Calculated properties

compound & symmetry & theory & remark & energy relative to the composition-weighted average of CsK4H5 and CsNa4H5 in their C2/m forms [meV/atom] \\
\hline
CsKNa3H5 & Cm & LDA & doubtful: the cell and its end members may not have kept one structure & 19.55 \\